compound	symmetry	system	theory	min. optical phonon freq. at Γ (imag. as negative) [cm-1]
L12 Ag3In	-	biaxially strained by -0.8% in the (111) plane	PET-OMAD-S (machine-learned potential)	90.21
Cu1 Ni2 Sn1	F-43m, No. 216	-	GGA-PBEsol	158.7